Task: estimate the RPBE result for W at the Σ13 (510)[001] symmetric tilt grain boundary in bcc Mo (one solute atom per 0.76 nm²) (remark: the same calculation in r2SCAN missed its lab check).
Answer: minimum segregation energy over all sites, relative to a substitutional site in bulk Mo (negative if bound) 0.03 eV